Simulation summary

According to DFT-r2SCAN, interstitial fluorine impurity in an asymmetric Σ75 coincidence boundary of fcc copper, (3 -4 0)/(2 -11 10), 52.2° (site ranked 1 of 62 from the most stable by a learned potential, 1.04 solute atoms per nm²) has a shortest fluorine-copper distance of 2.06 Å, a Bader charge qB of the F impurity of -0.77 e and a V_Vor of solute F of 11.9 Å³.